We ran rev-vdW-DF2 on wurtzite indium arsenide (112̄0) (P6₃mc) (8.7 Å thin film) and found that its EA is 4.35 eV. In experiments on InAs (zincblende, F-43m), the electron affinity is 4.92 eV (298 K).
When the (100) surface of SiO2 (P21) (4.4 Å film) is calculated with PBEsol, the EA is 2.88 eV. Experiment gives SiO2 (phase not stated) an electron affinity of 0.9 eV.
We ran LDA on a neutral N vacancy (site 4 of 6) in orthorhombic Y₃Sc₂InN₆ (Pmm2) (24-atom simulation cell, with respect to the elemental phases) (remark: doubtful: it includes the strain energy of another functional's geometry) and found that its formation enthalpy is 2.85 eV.
We ran MACE-MPA-0 (machine-learned potential) on a neutral O vacancy in orthorhombic zinc oxide (ZnO) (Imm2) (biaxially strained by -4.5% in the (110) plane, supercell of 32 atoms, oxygen-rich) and found that its formation enthalpy is 3.68 eV.
When monoclinic zinc metagermanate (ZnGeO₃) (C2/c) is calculated with PBE, the effective mass of electrons is 0.29 m_e.
We ran LAK on 3C-aluminum nitride (110) (6.2 Å thin film) and found that its EA is 2.93 eV. Experimentally, AlN (P63mc) has an electron affinity of 1.9 eV.
When substitutional Hf on the Ta site in ferroelectric lithium tantalate (12.5% Hf doping) is calculated with LAK, the total spin moment m_s of the cell is 1 μ_B and the maximum spin magnetic moment on a single atom is 0.153 μ_B.
When a neutral Se vacancy (site 4 of 5) in trigonal Hf₃SSe₅ (P3m1) (36-atom simulation cell, with respect to the elemental phases) is calculated with PET-OMat-S+D3(BJ) (machine-learned potential), the formation enthalpy is 3.61 eV.